Ga₆Mg₅ [Cmmm]; r²SCAN; nearest neighbours (Ga–Ga): 2.40 Å; nearest neighbours (Mg–Ga): 2.71 Å
TaK₃I₂Cl₆ [C2/m]; r2SCAN+rVV10; nearest neighbours (Ta–Cl): 2.34 Å; nearest neighbours (K–Cl): 3.21 Å; nearest neighbours (K–I): 3.34 Å